DFT results

| compound | system | method | remark | Zr 3d5/2 core-level binding energy (CLBE, from the surface's pre-adsorption vacuum level, aligned to one measured peak) [eV] |
|---|---|---|---|---|
| ZrO2(-111) (monoclinic, clean surface) | surface Zr atom (bonded to 6 O, and to Br of the adsorbate; 1.1 Å below the adsorbate-free surface's top heavy atom) beside intact adsorbed HBr, 0.75 nm⁻² coverage | r2SCAN ΔSCF on r2SCAN+rVV10 geometries | its lab check passed, but had no case like this; its calibration, in a metal, may not carry over; at best metastable, as a reacted form is lower; less sure for a transition metal in a compound | 186.92 |